formula, space group, system, theory, remark, surface energy per unit area [J/m²]
Ru3Sb, Pm-3m, "(111) surface, 4.5 Å film", DFT-PBEsol, -, 1.4
Ni2CuSn, Cmcm, "(001)-oriented surface, 4.3-Å-thick slab", DFT (LDA), doubtful: it includes the strain energy of another functional's geometry, 1.6
Li (lithium metal), Im-3m, "(110)-oriented surface, 7.3-Å-thick slab", PET-MAD-S 1.6 (machine-learned potential), -, 0.5
NaBH4 (sodium borohydride), P42/nmc, "(001)-oriented surface, 14.5-Å-thick slab", DFT-PBEsol, -, 0.2
V2CSi, R-3m, "(11-20)-oriented surface, 5.7-Å-thick slab", PET-OMAD-S (machine-learned potential), -, 2.7
zinc blende magnesium telluride, -, "(110)-oriented surface, 6.9-Å-thick slab", DFT-PBE, -, 0.3
MoAs (molybdenum monoarsenide), I41md, "(110)-oriented surface, 8.2-Å-thick slab", DFT-PBEsol, -, 1.8
NbP (niobium phosphide), I41md, "(110)-oriented surface, 4.7-Å-thick slab", revPBE, doubtful: it includes the strain energy of another functional's geometry, 1.8